formula & case & theory & largest persistent d-electron local moment in the paramagnet [μ_B] & max. instantaneous d moment [μ_B] & quasiparticle mass enhancement 1/Z \\
\hline
B20 MnSi & at a pressure of 10 GPa & PBEsol+DMFT & 0.527 & 1.892 & 1.656 \\